{"formula": "W2CuAl5", "sg": "P4/mmm", "xc": "GGA-PBEsol", "density of electronic states g(E) within roughly 0.2 eV on either side of the Fermi level [states/eV per atom]": 0.125}
{"formula": "RuCdPAs", "sg": "R3m", "xc": "PET-OMAD-S (machine-learned potential)", "remark": "without LO-TO splitting", "highest Γ-point phonon frequency [cm⁻¹]": 438}
{"formula": "CuPtCo₂", "sg": "Cm", "xc": "BLYP", "remark": "doubtful: it includes the strain energy of another functional's geometry", "formation enthalpy [eV atom⁻¹]": 0.08}
{"formula": "LaAsIn₂O₆", "sg": "P3̄m1", "xc": "WC", "mh* (harmonic average over directions) [m_e]": 2.232}